Simulation summary

Formula & Symmetry & System & Theory & Result \\
\hline
NiSi & Pnma & randomly placed Cl atoms on Si sites, 3.1 per 100 lattice sites, or 6% of the Si sites & DFT-PBEsol & shortest distance from Cl to the nearest Cl 2.95 Å; shortest distance from Cl to the nearest Si 2.79 Å; shortest distance from Cl to the nearest Ni 2.20 Å; shortest distance from Si to the nearest Si 2.55 Å; shortest distance from Si to the nearest Ni 2.21 Å; shortest distance from Ni to the nearest Ni 2.50 Å \\
Mo & Im$\bar{3}$m, cubic & random distribution of Cl on the Mo sublattice, 3.0 for every 100 atomic sites of the perfect crystal & DFT-PBEsol & shortest distance from Cl to the nearest Cl 2.72 Å; shortest distance from Cl to the nearest Mo 2.34 Å; shortest distance from Mo to the nearest Mo 2.61 Å \\